Simulation summary

the reaction Al(CH3CH(CH2)CH3)(Me-amd)* → Al(Me-amd)* + CH3CH(CH2)CH3* on Al-terminated θ-CuAl2(001) (Me-amd: N,N'-dimethylacetamidinate) was studied in r²SCAN+rVV10//rev-vdW-DF2 (remark: this method puts whole depositions too far uphill), where its reaction energy (each species adsorbed separately) equals 0.61 eV.
Within DFT-r2SCAN, an In atom (bonded to 5 O; 3.82 Å from the defect) at interstitial H (charge -1; as a hydroxyl; nearest metals Zn at 2.2 Å, Ga at 2.4 Å, Ga at 2.6 Å, In at 2.7 Å and Ga at 3.1 Å) in glassy InGaZnO4 (remark: such values missed their lab check, which had only other elements; a learned potential made the glass; the structure isn't a minimum in HSE06; metals trap two of the electrons, and in HSE06 such forms are almost never as stable as charge +1; includes a lasting rearrangement of the glass) is found to have a quadrupole coupling C_Q of ¹¹⁵In of -62 MHz and a field-gradient asymmetry η of 0.65.
Within DFT-r2SCAN, HfSb [#198] (DFT-r2SCAN optimised crystal structure) is found to have a ballistic conductance per area (across the (001) plane) of 0.414 ×10¹⁵ S/m², a ballistic conductance per area (across the (110) plane) of 0.410 ×10¹⁵ S/m² and a ballistic conductance per area (across the (111) plane) of 0.421 ×10¹⁵ S/m².
Within DFT-r2SCAN, wurtzite ZnO with Be on 25% of the cation sites (stress-free, one quasi-random Zn36Be12O48 cell) (remark: not checked against measurements; functionals disagree widely) is found to have an electromechanical coupling kt² of 4.4 %.
the gas-phase dissociative ionization e⁻ + LaCl3(AsH3) → LaCl2(AsH3)⁺ + Cl + 2 e⁻ was studied in CCSD(T)//ωB97X-D3(BJ) (remark: not checked against measurements), where its thermochemical threshold energy at 0 K equals 10.78 eV.
Within r²SCAN+rVV10//rev-vdW-DF2, removal of the CH3N(CH3)CH2CHN(CH3)CH3 ligand from adsorbed Co(CH3N(CH3)CH2CHN(CH3)CH3) on Co(0001) to form Co* + CH3N(CH3)CH2CHN(CH3)CH3* (remark: this method puts whole depositions too far uphill) is found to have a reaction energy (each species adsorbed separately) of 0.07 eV.
Within ωB97M-V/SMD//B3LYP-D4 with no outer waters, [SnF2(OH)2]2- in aqueous media (sawhorse geometry, spin singlet) is found to have a HOMO energy of -7.802 eV, a LUMO energy (may be a diffuse state) of 1.152 eV, a continuum solvation energy of -893.1 kJ/mol and a dipole moment (about the center of mass) of 6.06 D.
SiMe2(NMe2)2 adsorbed on amorphous Al2O3 with 7.2 OH per nm² (0.90 intact molecules per nm²) was studied in r²SCAN+rVV10 (remark: one small patch, and a learned potential made the glass; the surface is metastable, as it has a lower form), where its shortest bond from adsorbate N to surface Al equals 2.14 Å, its shortest hydrogen bond (O-H···N, from the surface's H to the acceptor) equals 1.72 Å, its largest change in Si-N bond length on adsorption equals 0.106 Å, its largest change in C-N bond length on adsorption equals 0.053 Å and its largest change in Si-C bond length on adsorption equals -0.026 Å.